Simulation summary

With DFT-PBE, we obtain for MgCu3S4 (space group P4mm) (under 8 GPa) a calculated band gap of 0.00 eV.
Calculations on rhombohedral Bi2Te3 (space group R-3m) with r²SCAN+rVV10 yield a calculated band gap of 0.66 eV. Experiment gives it a band gap of 0.14 eV (300 K, optical absorption).
Calculations on CaMgTe2Se8 (space group I-4) (under 8 GPa) with DFT-PBEsol yield a calculated band gap of 0.00 eV.
With revPBE, we obtain for a freestanding sheet of Bi2Se3 a calculated band gap of 0.93 eV.
With DFT-PBEsol, we obtain for MgScGaO4 (space group R3m) (+1.6% (0001) biaxial strain, out-of-plane dimension fixed) a calculated band gap of 3.04 eV.
Calculations on In6PAs2Sb3 (space group P3m1) with HSE03 yield a calculated band gap of 0.00 eV.
Calculations on fluorite-type CuAl2 with DFT-PBE yield a calculated band gap of 0.00 eV. Measurements on CuAl2 (CuAl2 type, I4/mcm) find a band gap of 0 eV (a metal, no gap).
Calculations on Na2Ba6TaBiO12 (space group R-3) with DFT-PBE yield a calculated band gap of 2.43 eV.
Calculations on Rb4Si2GeCS2 (space group Cm) (+0.8% strain applied along the [100] axis) with PBE+D3 yield a calculated band gap of 1.07 eV.
Calculations on ordered Ge0.75Si0.25O2 (space group C2/m) (-0.8% strain applied along the [001] axis) with DFT (r2SCAN) yield a calculated band gap of 3.14 eV.
Calculations on SnF2 (space group P4_12_12) (initial structure: P41212) with DFT-PBE yield a calculated band gap of 3.26 eV.
With DFT (LDA), we obtain for ordered In0.5Al0.5P (space group P3m1) a calculated band gap of 1.34 eV. As measured, In0.5Al0.5P (alloy, F-43m) has a smallest direct gap of 2.61 eV (film, 6e+17 carriers per cm³, p-type cladding layer in laser structure, photoreflectance).